vdW-DF predicts that Ni₂BaP₂ (space group No. 139) (remark: without LO-TO splitting) has an ω_max(Γ) of 312 1/cm.

MACE-MPA-0 (machine-learned potential) predicts that In5GaP4Sb2 (space group C222) (remark: without LO-TO splitting) has an ω_max(Γ) of 306 1/cm.